First-principles data

GGA-PBEsol run on tetragonal TiTa₃Co₈ (#115), -3% biaxial strain in the (001) plane finished: lattice constant a = 4.537 Å, lattice constant c = 6.809 Å, density = 12.58 g/cm³, mean distance to the nearest neighbour = 2.398 Å, shortest distance from Ti to its first shell of neighbours = 2.671 Å, longest distance from Ti to its first shell of neighbours = 2.813 Å